First-principles data

rev-vdW-DF2 on r2SCAN+rVV10 geometries gives single Re atom on freestanding 1H-MoS2 monolayer with two adjacent S column vacancies (four S atoms missing) (remark: the same calculation in r2SCAN+rVV10 missed its lab check) a ΔE at the most stable site, relative to an adatom on the defect-free sheet of -4.14 eV and an energy of the penetration transition state referenced to the adatom on the pristine sheet of -2.29 eV.
rev-vdW-DF2 on r2SCAN+rVV10 geometries gives Re on free-standing 1L h-BN with a V_B whose 3 under-coordinated rim atoms are replaced by O (remark: the same calculation in r2SCAN+rVV10 missed its lab check) a ΔE at the most stable site, relative to an adatom on the defect-free sheet of -0.39 eV.